Within revPBE, SnMoSeS3 [Pm] (remark: doubtful: it includes the strain energy of another functional's geometry) is found to have a mixing energy relative to SnMoSe4 and SnMoS4 in the P21/m structure of -4.764 meV per atom.